Calculated properties

YScO4 in Cm, +1% biaxial strain in the (010) plane / PBEsol / V/N: 11.6 Å³/atom
AlZrZnSn in #47 / PBEsol / V/N: 18.3 Å³/atom
WMoS₃Se in #156, 1 GPa / GFN1-xTB (tight binding) (remark: doubtful: it relaxed to a cell whose proportions differ from the given one's by over 8%) / V/N: 17.4 Å³/atom
CaYPt₂ in #123 / PBEsol / V/N: 20.6 Å³/atom